optB88-vdW//rev-vdW-DF2 run on the reaction TiHF3* → TiF3* + H* on Al-terminated Al3Ti(110) (remark: the same calculation in rev-vdW-DF2 missed its lab check) finished: activation energy from the adsorbed reactant = 0.89 eV
GGA-PBEsol run on t-HfO2:Gd (P42/nmc) with 6.25% Gd on the cation sublattice and 1.56% charge-compensating V_O on the O sublattice, in-plane lattice fixed to the polar phase's (001) plane at -2% biaxial strain, most stable orientation of this phase, one Hf30Gd2O63 special quasirandom structure (remark: not checked against measurements) finished: ⟨ε∞⟩ = 5.15
r2SCAN+rVV10 run on monoclinic Hf0.5Zr0.5O2, space group P21/c, doped with gallium (12.5% of cation sites) and containing 3.12% compensating oxygen vacancies, in-plane lattice fixed to the polar phase's (111) plane at 0% biaxial strain, most stable orientation of this phase, one Hf14Zr14Ga4O62 special quasirandom structure (remark: not checked against measurements; the monoclinic phase is strongly distorted) finished: average clamped static dielectric constant = 23.9, εzz(0) at fixed strain, z along the film normal, long axis ≈55° and twofold axis ≈55° from z, z within its acute angle = 21.4, ⟨ε∞⟩ = 4.60, lowest eigenvalue of the clamped static dielectric tensor = 16.8, intermediate principal component of the static permittivity tensor (clamped) = 22.3, greatest principal value of the static relative permittivity tensor at zero strain change = 32.5
HSE run on diamond cubic elemental silicon [#227], substitutional molybdenum (Mo_Si), spin state with total moment 2 μB for defect charge 0 and 1 μB for defect charge -1 finished: ΔQ (0/-1) = 0.66 amu^½ Å, maximum displacement of any atom between the q = 0 and q = -1 geometries = 0.04 Å
r²SCAN run on 4H-SiC (P63mc) doped with tellurium to 1.0×10²¹ cm⁻³ (2.08% of the carbon sites), periodic array of neutral dopants, site beside 4 Si (hexagonal), at the undoped r2SCAN lattice, site symmetry m, no spin-orbit coupling (remark: not checked against measurements; another form is close in energy, and other methods may prefer it; the conduction band edge is ill-defined) finished: shift on doping of the fourth-lowest level into which the conduction band edge splits = 0.139 eV, spectral weight of the fourth-lowest level into which the conduction band edge splits = 11 %
harmonic transition-state theory on rev-vdW-DF2 run on the reaction CpH* → (Cp)* + H* on Ru(10-11) (remark: this method missed its lab check on barriers) finished: log10(k1/s⁻¹), forward step, T = 200 °C = 11.2, log10(k1/s⁻¹), forward step, T = 300 °C = 11.6, log10(k1/s⁻¹), forward step, T = 400 °C = 11.9, log10 kb (s⁻¹ per site, unit coverages) at 300 °C = 4.6, log10 of the fraction of gas-phase collisions with the surface that lead to reaction at 300 °C = 0.0
r²SCAN run on interfacial Bi in the Cu(111)/Al2O3(0001) coincidence interface (alpha polymorph of Al2O3, Al-terminated), Cu replaced by a solute atom 1.4 Å from the interface, coverage one solute per 0.72 nm², 13 and 4 surface cells matched, relative rotation 13.9°, Al2O3 strained -4.2% and -4.2% (remark: not checked against measurements; an idealized interface, with no sites tried inside the Al2O3; the cell's two interfaces act on each other across the thin layer) finished: dopant or impurity segregation energy, bulk Cu substitutional site as zero (negative if trapped) = -1.06 eV
LAK on r2SCAN geometries run on InGaZnO4 in the amorphous state, Zn atom (bonded to 4 O; 3.21 Å from the defect) at interstitial H (charge -1; as a hydroxyl; nearest metals Zn at 2.4 Å, Ga at 2.6 Å, In at 2.6 Å, In at 2.9 Å and Zn at 3.2 Å) (remark: such values missed their lab check; a learned potential made the glass; it may ionize in a larger cell; metals trap two of the electrons, and in HSE06 such forms are almost never as stable as charge +1; includes a lasting rearrangement of the glass) finished: ⁶⁷Zn NMR quadrupolar coupling parameter C_Q = 15.1 MHz